Calculated properties

compound	space group	system	method	result
CdRh2In	R-3m, no. 166	constrained to the MnRh2In lattice	r2SCAN meta-GGA	mean distance to the nearest neighbour 2.706 Å; mean distance from the Cd site to its 8 nearest neighbours 2.707 Å
ZnPt2Si2	C2/m	on the lattice of MgPt2Si2	r2SCAN meta-GGA	mean distance to the nearest neighbour 2.501 Å; mean distance from the Zn site to its 18 nearest neighbours 3.223 Å